Simulation summary

HfS2(0001) with a Fe3Al2Si4(001) overlayer was studied in r2SCAN+rVV10 (remark: this method failed a lab check: work of separation), where its work of separation W_sep equals 1.33 J/m2.